Calculated properties

formula  space group  system  expt.  theory  remark  result
HCOOH(a) → COOH(a) + H(a) on Ru(0001) precovered with 2.9 trimethylenemethane/nm²  -  1.02 nm² cell, tmm: trimethylenemethane  -  harmonic transition-state theory on r2SCAN+rVV10//rev-vdW-DF2  the same calculation in rev-vdW-DF2 missed its lab check on clean surfaces' barriers; the barrier may be far too high, as the top wasn't joined to the reactant; no saddle, as the path falls straight to the products  base-10 logarithm of the forward reaction rate constant in s⁻¹ at 200 °C 7.6; base-10 logarithm of the forward reaction rate constant in s⁻¹ at 300 °C 8.6; base-10 logarithm of the forward reaction rate constant in s⁻¹ at 400 °C 9.2; log10 of the reverse rate constant in s⁻¹ at 300 °C, per site at unit coverages 3.8
bare tetragonal W2N(001), of the β-Mo2N type  -  ordered monolayer of the carboxylic acid C5H10O2 (R-COOH → RCOO* + ½ H2, R = butyl), 3.64 molecules per nm², 2 per cell  -  optB88-vdW on rev-vdW-DF2 geometries  this kind of calculation missed its lab check; such changes were mostly too negative; noisy by about 0.05 eV  Φ_coated − Φ_uncoated -1.41 eV
cubic Ir  Fm-3m, no. 225  triangle-shaped iridium nanoisland containing 15 atoms on the (111) terrace, 6×6 cell, unreconstructed, 1 ML high in bulk stacking, all edges B steps (triangular microfacets)  -  DFT-PBEsol  -  energy gain upon relaxation 2.13 eV; average bond length in the island 2.623 Å; average height above the clean terrace 2.14 Å
amorphous InGaZnO_x (In/Ga/Zn molar ratio 5/1/6)  -  O atom (bonded to 4 Zn; 3.91 Å from the defect) at interstitial H (charge -1; as H on metal; nearest metals Zn at 1.7 Å, In at 1.9 Å, Zn at 2.2 Å, Zn at 3.3 Å and In at 3.5 Å)  -  DFT-r2SCAN  not checked against measurements; a learned potential made the glass; usually not the lowest form at this charge; without the cell's charged background, about 0.2 eV higher per unit of positive charge; with the core hole its sign may differ  O 1s BE shift (initial state only) vs. mean O BE of the defect-free film 0.15 eV; O 1s binding energy shift in the initial-state approximation, relative to the same atom without the defect 0.06 eV
diffusion of the pair of substitutional Mg and a vacancy on Si sites in bulk C11b MoSi2  -  -  -  DFT-PBEsol  not checked against measurements  Em 0.83 eV
α-quartz GeO2  P3121  F on O's site next to F on O's site, charge -1, spin 1/2, about C1 symmetry, nucleus: O with 2 Ge at 1.72 to 1.82 Å, 1.82 Å from the atom with the most spin, the lower in isotropic coupling's size of 2 such  -  DFT-HSE06  this charge is never the stable one  a_iso(¹⁷O) -84.3 MHz; anisotropic part b of the ¹⁷O hyperfine interaction (A∥ = a_iso + 2b) -8.65 MHz; ¹⁷O NQCC -7.19 MHz; quadrupole asymmetry parameter 0.66; Voronoi spin population of the atom 0.059 electrons; s contribution to the site's PAW-sphere spin magnetisation 0.009 electrons
cubic Al1 Sc1  Pm-3m, no. 221  Ga diffusing by the vacancy mechanism, at an Al lattice site with a paired Al vacancy, rich limits bounded by the pure elements or by spontaneously forming vacancies, no competing compounds included  -  RPBE on r2SCAN geometries  the same calculation in r2SCAN missed its lab check; the whole cell distorts, so it may depend on the cell's size; an upper bound; diffusion in real samples may be far faster  activation energy of diffusion with equilibrium vacancies, Sc-rich 2.72 eV; activation energy of diffusion with equilibrium vacancies, Al-rich 3.58 eV
amorphous In-Ga-Zn oxide (In:Ga:Zn = 2:3:1)  -  O atom (bonded to 1 In, 1 Ga and 1 Zn at 1.84 to 2.19 Å), defect-free, quenched sample 8  -  LAK on r2SCAN geometries  such values missed their lab check; a learned potential made the glass  electric quadrupole coupling constant C_Q of the O-17 nucleus 3.73 MHz
HfO2  Pca21  Mg on Hf's site next to Ta on Hf's site, charge 0, spin 1/2, about C1 symmetry, nucleus: O with 3 Hf at 2.05 to 2.15 Å, 2.76 Å from the atom with the most spin  -  PBEsol on HSE06 geometries  this charge is never the stable one; the electron may be partly the host's own  a_iso(¹⁷O) -3.81 MHz; anisotropic part b of the ¹⁷O hyperfine interaction (A∥ = a_iso + 2b) -4.84 MHz; ¹⁷O NQCC 2.03 MHz; Voronoi spin population of the atom 0.029 electrons
periodic (111) heterostructure of alternating CaTiO3 and CaHfO3 perovskite layers  -  fully relaxed P21/c cell, repeat of 3 + 1 cation layers  -  r2SCAN+rVV10  not checked against measurements  maximum displacement of oxygen atoms from their ideal sites 0.55 Å
ordered Hf0.5Zr0.5O2  Pc, no. 7  complex formed by H in an interstitial position and W on the Hf site, polar orthorhombic phase, Hf and Zr in alternate (001) planes, charge -1, C1 symmetry, local vibrational mode: the 2nd highest of 3  -  HSE06 at r2SCAN's lattice  -  mode frequency (harmonic) 1494 cm-1
Si(111), with one OH on each top Si atom, after replacing 0.9 OH per nm² by F  -  removal of one surface atom as SiF(g), 1.15 nm² cell  -  r2SCAN+rVV10  not checked against measurements; an upper bound  E_rem, lowest value among the sites found, any ligands sourced from the surface 6.20 eV
cubic Ba1 F2  Fm-3m, no. 225  CaF2-type  a = 6.2 Å (cF12)  DFT-PBEsol  -  lattice parameter along the a axis 6.139 Å
second intermediate in the aqueous cleavage of the Si-Si bond of SiH3-SiH3 (a cluster model of silicon) by OH⁻  -  2 further explicit waters, etchant at 1 mol/L, associative path; at this point: with the bond broken and a new group on the center  -  B3LYP-D4/C-PCM  -  interatomic distance r(Si-Si) for the bond to the departing group 4.083 Å; Si–O bond distance (new bond) 1.658 Å; ∠(new bond, bond to LG) 50 deg
reaction 2 MoO2F2(g) + 3/2 CH3CH2I(g) → Mo(s) + MoOF4(g) + 3 CO(g) + 3 H2(g) + 3/2 HI(g)  -  -  -  CCSD(T) with measured sublimation enthalpies  -  reaction enthalpy at 298 K 3.41 eV
splitting of surface-bound SiH4 into adsorbed SiH3 and one hydrogen adatom on the silicon-terminated (10-12) face of TaSi2 precovered with 9.2 chlorine atoms per square nanometer  -  simulation cell of 1.53 nm² in the surface plane  -  optB88-vdW//rev-vdW-DF2  the same calculation in rev-vdW-DF2 missed its lab check on clean surfaces' barriers; the layer has a lower arrangement that the search missed; the surface itself rearranges; the layer rearranges into a higher form than its reference, and a lower one may exist; may include a further rebuilding of the surface; the layer is metastable; it binds differently on the clean surface  transition-state energy relative to that on the clean surface, both referenced to the gas phase 1.55 eV
diamond-cubic Ge  Fd-3m  Al on Ge's site next to N on Ge's site, at the measured lattice, charge 0, C3v symmetry, local vibrational mode: the 3rd highest of 4, shared by the defect's N and Al, 2-fold degenerate  -  DFT-PBEsol  -  harmonic frequency calculated in the 64-atom host supercell with one k-point 323 cm-1
polar orthorhombic (Pca21) ZrO2 with Be on 3.12% of the cation sites and compensating vacancies on 1.56% of the O sites  -  biaxially strained (-2%) (111) film, single Zr31BeO63 SQS, coherent polarization reversal through the tetragonal structure  -  DFT-r2SCAN  the same calculation in r2SCAN+rVV10 missed its lab check; real films switch at far lower fields  homogeneous-switching coercive field from the path's steepest slope, forward 14.9 MV/cm; homogeneous-switching coercive field from the path's steepest slope, backward 10.6 MV/cm
the reaction Al(CH3)2Cl* → Al(CH3)2* + Cl* on Al-terminated NiAl(100)  -  -  -  rev-vdW-DF2  it probably has a faster way to split  TS Al···Cl distance (bond cleavage) 3.12 Å; magnitude of the TS imaginary frequency with the slab atoms held fixed 94 cm-1; net Bader charge of the adsorbate at the transition state -1.43 e; zero-point energy contribution to the forward activation barrier -0.01 eV
sublimation 1/2 Cr2(C11H19N2)4(s) → CrC22H38N4(g) (C11H19N2 has SMILES CC(C)(C)c1cc(C(C)(C)C)[n-]n1)  -  molecular solid crystallizing in P2/c, primitive cell containing 4 formula units  -  r2SCAN+rVV10//rev-vdW-DF2  the same calculation in rev-vdW-DF2 missed its lab check on differences between like compounds; the crystal's bond lengths may be wrong, to judge by measurements  electronic energy change on sublimation (no vibrational terms) 228.1 kJ/mol; approximate solid-to-gas enthalpy change at 298 K (static energy change − 2RT) 223.1 kJ/mol
amorphous InGaZnO_x (In/Ga/Zn molar ratio 1/1/4)  -  O atom (neighbours Ga at 1.91 Å (which has 4 O), Zn at 2.03 Å (4 O), Zn at 2.10 Å (4 O), Zn at 2.11 Å (4 O); 4.36 Å from the defect) at an O vacancy holding one H (charge 0; as H on metal; the missing O was bonded to 1 In and 2 Zn; nearest metals Zn at 1.6 Å, In at 2.1 Å, In at 2.5 Å, Ga at 3.0 Å and Zn at 3.0 Å)  -  DFT-r2SCAN  not checked against measurements; a learned potential made the glass; this form is never the stable one in HSE06  ¹⁷O isotropic hyperfine coupling constant -45.8 MHz; smallest-magnitude principal value of the ¹⁷O hyperfine tensor -38.1 MHz; ¹⁷O hyperfine principal value (intermediate in magnitude) -38.2 MHz; principal value of A(¹⁷O) with the largest magnitude -61.2 MHz
one Zr atom on free-standing monolayer 1T-ZrS2 with two S vacancies, one in each face and as close as they can be  -  -  -  r2SCAN+rVV10  not checked against measurements; the empty opening is metastable; assumes that the spin changes freely  through-plane migration barrier across the sheet from the landing site 1.93 eV; through-plane migration barrier across the sheet from the deepest site 2.34 eV
SnSSe(S-Sn-Se)/HfSe2 on sliding AbC AcB → AbC BaC, SnSSe on top and its atoms listed from the bottom  -  anion positions in capital letters, lowest plane first, strained to remove the lattice mismatch  -  optB86b-vdW  not checked against measurements; rough, as the gap is nearly or fully closed  change in the vacuum-to-vacuum electric potential difference, top minus bottom -130.9 mV; 2D ferroelectric polarization (half the magnitude of the out-of-plane dipole change per area on switching) 0.580 pC/m
hexagonal Al1 C1 Ti2  P6_3/mmc, no. 194  N in an interstitial position, most stable position, N coordination: 3 Al + 2 Ti, N precursor: NH3, by-product: H2  -  PBEsol on rescaled r2SCAN geometries  not checked against measurements  solution energy E_sol excluding zero-point energy -0.19 eV; ΔE_sol (with r2SCAN ZPE correction) -0.60 eV
adsorbed atomic H on Co/Si-terminated, (100)-oriented CoSi predosed with P to a coverage of 5.1 × 10¹⁴ atoms/cm²  -  simulation cell of 1.56 nm² in the surface plane  -  rev-vdW-DF2  -  shortest interfacial H–Co bond, adsorbate H to surface Co 1.58 Å; shortest interfacial H–Si bond, adsorbate H to surface Si 1.73 Å
the reaction Hf(MeCp)* → Hf(cyclo[C(CH2)CHCHCHCH])* + H* on Hf/N-terminated HfN(100)  -  -  -  RPBE//rev-vdW-DF2  the barrier may be too low, as DFT didn't follow the whole path  activation energy from the adsorbed reactant 0.98 eV
hydroxylated α-cristobalite SiO2(101) with 4.9 single silanols per nm²  -  reaction O-ZnMe* + H → O-Zn* + CH4 (ligand's removal by a hydrogen atom; following O-H* + ZnMe2 → O-ZnMe* + CH4; the grafted Zn is bonded to one O of the surface), 1.63 nm² slab cell  -  HSE06-D3(BJ)//r2SCAN+rVV10  not checked against measurements  ΔE‡ (from the adsorbed state) 0.50 eV; transition-state energy relative to the separated reactants 0.50 eV; reverse barrier from the adsorbed products 2.08 eV; Ea,overall incl. desorption (largest energy increase from any state to a later one) 0.50 eV
hydroxylated (0001) surface of α-Al2O3 at a bridging OH coverage of 15.3 nm⁻²  -  band of the symmetric C-H stretch of CH3 bonded to Si (3 modes per cell) at the reacting site before the step O-SiMe3* + AlMe3 → O-AlMe2* + SiMe4 (earlier: SiMe3(NMe2) binds at O-H and loses NMe2 as HNMe2), lateral cell size 1.4 nm²  -  r2SCAN+rVV10  such values missed their lab check in r2SCAN+rVV10  harmonic wavenumber of the lowest mode in the band 2993 cm-1; ω_harm (highest mode of the band) 3003 cm-1
near-interface O vacancy with added NH, for a-SiO2 on a-InGaZnO4  -  depth in a-InGaZnO4 = 0.7 Å, relative to interface 2  -  DFT-r2SCAN  one site in one model; a lower structure may be missing; not checked against measurements  NH-radical binding energy (bound if >0), q = +2 before and after binding 2.41 eV; binding energy with respect to a gas-phase NH radical (positive when bound) for EF at the valence band edge of amorphous InGaZnO4 2.41 eV; NH binding energy referenced to the isolated radical (Fermi level at the center of the amorphous InGaZnO4 bandgap, positive if favorable) 2.80 eV; E_bind relative to a free NH radical (Fermi energy at the CBM of amorphous InGaZnO4, positive for exothermic binding) 4.31 eV
Ti-doped monoclinic Hf0.75Zr0.25O2 (P21/c) with 3.12% of cation sites substituted  -  σ = 0, single SQS configuration, Hf23Zr8TiO64  -  r2SCAN+rVV10  not checked against measurements  mean electronic dielectric constant 4.73
reaction Rh(acac)(cod)* → Rh(CH3C(O)CHC(CH2)O)(cod)* + H* on Rh(211) precovered with 7.9 O per nm²  -  1.78 nm² cell, acac: acetylacetonate, cod: 1,5-cyclooctadiene  -  RPBE//rev-vdW-DF2  the clean surface was searched harder than the layer; it binds differently on the clean surface  transition-state energy relative to that on the clean surface, both referenced to the gas phase 1.66 eV
amorphous InGaZnO_x (In/Ga/Zn molar ratio 3/1/2)  -  O atom (neighbours Ga at 1.93 Å (which has 5 O), In at 2.18 Å (6 O), In at 2.20 Å (6 O), In at 2.23 Å (5 O); 3.97 Å from the defect) at an O vacancy with one H 2.0 Å away (charge -1; as H on metal; the missing O was bonded to 3 In; the metals nearest to the vacant site are In at 1.7 Å, In at 1.7 Å, In at 2.2 Å, Ga at 3.6 Å and Ga at 3.6 Å)  -  LAK ΔSCF on r2SCAN geometries  not checked against measurements; a learned potential made the glass; metals trap two of the electrons, and in HSE06 such forms are almost never as stable as charge +1; without the cell's charged background, about 0.2 eV higher per unit of positive charge  O 1s binding energy relative to the average for oxygen in the defect-free film -0.37 eV